Task: estimate the hybrid DFT (HSE06) result for a neutral Au-on-Se antisite in AuGaSe2 (space group P42/m) (32-atom cell, from the pure elements) (remark: doubtful: it includes the strain energy of another functional's geometry).
Answer: defect formation enthalpy ΔHf 2.6 eV